With DD-PBE0 on HSE06 geometries, we obtain for Zr on Al's site next to a vacancy of Al in wurtzite AlN (space group P63mc) (charge 0, spin 1, about Cs symmetry, nucleus: Al with 4 N at 1.87 to 1.89 Å, 1.87 Å from the atom with the most spin, mean of 2 alike, the lower in isotropic coupling's size of 2 such) (remark: the isotropic part lacks core polarization) a ²⁷Al isotropic hyperfine coupling constant of -14.6 MHz and a b(²⁷Al) = (A$_∥$ − A$_{iso}$)/2 of 0.61 MHz. Calculations on Ag on Al's site in α-Al2O3 (space group R-3c) (charge 0, spin 1, about C3 symmetry, nucleus: Al with 6 O at 1.85 to 1.97 Å, 2.84 Å from the atom with the most spin, mean of 3 alike) with DD-PBE0 on HSE06 geometries (remark: the isotropic part lacks core polarization) yield a ²⁷Al isotropic hyperfine coupling constant of -4.56 MHz and a b(²⁷Al) = (A$_∥$ − A$_{iso}$)/2 of 0.47 MHz.